Q: What does r²SCAN+U give for CrO (P2/c)?
A: The magnetisation is 0.00 T and the lead of parallel spins over the best other order is -167 meV per magnetic atom.

Q: What does r²SCAN+U give for Fe<sub>3</sub>O<sub>4</sub> (Imma)?
A: The magnetisation is 0.62 T.
In experiments on Fe3O4 (spinel, Fd-3m), the saturation magnetisation is 0.6 T (293 K).

Q: What does r²SCAN+U give for Cs<sub>3</sub>CoF<sub>6</sub> (C2/m) (remark: the magnetic order is undecided)?
A: The magnetisation is 0.22 T and the lead of parallel spins over the best other order is 0.0 meV per magnetic atom.

Task: estimate the r2SCAN result for KCaO<sub>3</sub>(O<sub>2</sub>)<sub>2</sub> (C2).
Answer: magnetisation 0.09 T and lead of parallel spins over the best other order -5 meV per magnetic atom

Q: What does r²SCAN+U give for Cs<sub>2</sub>NiO<sub>3</sub> (P-1)?
A: The magnetisation is 0.00 T and the lead of parallel spins over the best other order is -2 meV per magnetic atom.

Q: What does r²SCAN+U give for Rb<sub>2</sub>LiCoF<sub>6</sub> (R-3m) (remark: the magnetic order is undecided)?
A: The magnetisation is 0.00 T and the lead of parallel spins over the best other order is 0.0 meV per magnetic atom.

Task: estimate the r²SCANh result for BaSrTiTcO<sub>6</sub> (F-43m).
Answer: magnetisation 0.00 T

Task: estimate the r²SCAN+U result for Rb<sub>3</sub>CoF<sub>6</sub> (P2<sub>1</sub>/c) (remark: the magnetic order is undecided).
Answer: magnetisation 0.00 T and lead of parallel spins over the best other order 0.0 meV per magnetic atom

Task: estimate the PBE result for LaPd<sub>2</sub>O<sub>4</sub> (I4<sub>1</sub>/a).
Answer: magnetisation 0.05 T, size of the spin polarisation at Fermi level 15 % and lead of parallel spins over the best other order 2 meV per magnetic atom

Task: estimate the PBE result for Cu2MgO2 (P-3m1).
Answer: magnetisation 0.03 T, size of the spin polarisation at Fermi level 49 % and lead of parallel spins over the best other order 0.0 meV per magnetic atom

Q: What does r²SCAN+D4 give for TaNbTe4 (P-3m1)?
A: The magnetisation is 0.00 T and the size of the spin polarisation at Fermi level is 0.0 %.

Task: estimate the r²SCAN+U result for VO (P-6m2).
Answer: magnetisation 0.00 T and lead of parallel spins over the best other order -452.7 meV per magnetic atom

Q: What does r²SCAN+U give for Fe5Ti3O12 (P1)?
A: The magnetisation is 0.67 T and the lead of parallel spins over the best other order is -57 meV per magnetic atom.

Q: What does r²SCAN+U give for Rb<sub>3</sub>Co<sub>2</sub>O<sub>5</sub> (Ama2) (remark: the magnetic order is undecided)?
A: The magnetisation is 0.06 T and the lead of parallel spins over the best other order is -317 meV per magnetic atom.

Q: What does r2SCAN give for LiGdPb<sub>6</sub> (Fm-3m)?
A: The magnetisation is 0.00 T and the size of the spin polarisation at Fermi level is 0.0 %.

Task: estimate the r2SCAN result for Ba<sub>3</sub>FeN<sub>3</sub> (P6<sub>3</sub>/m).
Answer: magnetisation 0.00 T, size of the spin polarisation at Fermi level 0.0 % and lead of parallel spins over the best other order -45 meV per magnetic atom